First-principles data

Q: What does DFT-PBEsol give for antipolar Pbca ZrO2 co-doped with 6.25% V on the cation sublattice and 3.12% N on the anion sublattice (stress-free, Zr30V2O62N2 SQS supercell, one configuration) (remark: not checked against measurements)?
A: The energy above the polar orthorhombic phase (Pca2_1) is -0.8 meV per formula unit.

Q: What does ωB97M-V/C-PCM//B3LYP-D4 give for H3O⁺-mediated V–O bond hydrolysis in VO(OH)2–OVO(OH)2 (V2O5 cluster model) in aqueous solution (extra explicit H2O: 3, etchant: 1 mol/L, reaction type: hydrolysis) (remark: this method missed its lab check; includes the metal's uptake of water; the metal may hold too few waters; forms with a further bridge, which can be much lower, were left out)?
A: The ΔG(separated reactants → reactant complex) at 25 °C is 39.5 kJ/mol and the Gibbs free energy change from the separated reactants to the product complex at 25 °C is 60.2 kJ/mol.